gaseous POF3⁻ (doublet, anion of: phosphoryl fluoride) was studied in ωB97X-D3(BJ), where its zero-point energy EZP equals 0.303 eV, its harmonic wavenumber of the lowest-frequency vibration equals 202 cm^-1 and its highest harmonic frequency equals 1227 cm^-1.
Within scalar-relativistic ωB97M-V, an isolated pair of neutral Sc and Ta atoms (lowest electronic state found, spin-unrestricted) (remark: unlike r2SCAN's) is found to have a N↑ − N↓ at 1.3 Å separation of 2, a N↑ − N↓ at 1.4 Å separation of 2, a N↑ − N↓ at 1.5 Å separation of 2 and a N↑ − N↓ at 1.6 Å separation of 2.
Within DD-r²SCAN, the Al-N pair (AlZn–NO) in indium gallium zinc oxide (InGaZnO4) (P2/m, No. 10) (cation-ordered structure, lowest-energy configuration for each charge state) (remark: not checked against measurements) is found to have a defect relaxation volume for q = 0 of -3.9 Å³, a dE_f/dε for biaxial strain in the (001) plane, tension positive, q = 0 of 78 meV/% and a formation energy change per unit tensile strain under [100] uniaxial stress, defect charge 0 of 28 meV/%.
CH3CHC adsorbed on Ru(0001) was studied in r²SCAN+rVV10//rev-vdW-DF2 (remark: the same calculation in rev-vdW-DF2 missed its lab check), where its E_form using CH4 gas and H2 gas as references equals 1.93 eV.
Within r²SCAN+rVV10, polar orthorhombic (Pca21) Hf0.5Zr0.5O2 with Te on 6.25% of the cation sites (stress-free, one quasi-random Hf15Zr15Te2O64 cell, uniform polarization reversal with the polar and spacer layers swapping roles) (remark: not checked against measurements) is found to have a reaction energy of polarization switching, E_final − E_initial, without dopant rearrangement of 0.0 meV per formula unit and a c-axis spontaneous polarization, half the polarization change on switching of 49.7 μC cm⁻².
the gas-phase reaction cyclo[CH2CHCHCH2CHCHCHCH] → cyclo[CCCH2CHCHCH2CHCH] + H2 was studied in ωB97M-V//PBE0-D3(BJ) (remark: not checked against measurements), where its heat of reaction, ΔH, at 298 K equals 228.1 kJ/mol.
One impact of a neutral 4 eV Xe atom on bare Pt(111) surface (incident axis tilted 45° from the surface normal, two top-layer Pt atoms 1.84 and 1.91 Å off axis, slab T = 0 K, depth from the top host atom (+ below, − above)) was studied in r²SCAN molecular dynamics (remark: one trajectory, not a mean), where its potential energy change at 1.3 fs equals -0.06 eV, its potential energy change at 27.2 fs equals -0.10 eV, its potential energy change at 53.7 fs equals -0.11 eV, its potential energy change at 80.2 fs equals -0.01 eV, its potential energy change at 107.4 fs equals 0.37 eV and its potential energy change at 136.7 fs equals 1.32 eV.
Within RPBE//rev-vdW-DF2, the reaction Ti(N(CH3)2)2* → Ti(CH3NCH2)(N(CH3)2)* + H* on Si-terminated C54-TiSi2(111) (remark: this method puts whole depositions too far uphill) is found to have a ΔE_rxn (species adsorbed separately) of 0.56 eV.